Simulation summary

MgTeO4 (Cmcm) was studied in r²SCAN, where its volume equals 13.2 Å³ per atom.
Within r²SCAN, Ca7MgNb8F48 (P-1) is found to have a shear modulus of 12 GPa and a Young's modulus of 22 GPa.
stannite CZGS was studied in HSE06, where its energy of formation equals -0.58 eV per atom.
Within r²SCAN, a (001)-oriented Pt$_{2}$Cr surface (I4/mmm, #139) is found to have an adsorption energy of whole H2S in r2SCAN of -0.51 eV.